LiVO2 (space group C2/m) by r2SCAN+U -> calculated band gap Eg 1.09 eV